Calculated properties

HSE06 predicts that Lu2O6Ru in P-1 has a total magnetic moment per atom of 0.00 μ_B/atom. r2SCAN+rVV10 gives O7Ta2Zr in P-1 a total magnetic moment per atom of 0.00 μ_B/atom.